Computed values

Compound & Space group & Theory & Bulk modulus B [GPa] \\
\hline
orthorhombic Ag1 Bi1 Cl2 S1 & Cmcm & r²SCAN+rVV10 & 48 \\
rhombohedral Al1 C1 O1 Sc1 & R-3m & r²SCAN+rVV10 & 188 \\